Q: What does r²SCAN give for the Ti-S pair (Ti on Ru's site and S on Ru's site) in hexagonal Ru (space group #194) (96-site supercell, 2.60 Å apart, on lattice sites 2.71 Å apart, sharing 2 host neighbours)?
A: The shortest S-Ru interatomic distance is 2.28 angstrom and the displacement of S from the ideal lattice site is 0.48 angstrom.